Calculated properties

| formula | symmetry | system | theory | Wad on MgO(001) (r2SCAN) [J m⁻²] | W_adh/(2γ_film) on MgO(001) calculated with r²SCAN |
|---|---|---|---|---|---|
| niobium telluride (Nb3Te4) | P6_3/m | partner: MgO(001), face: (1 0 0) | r2SCAN | 0.49 | 0.50 |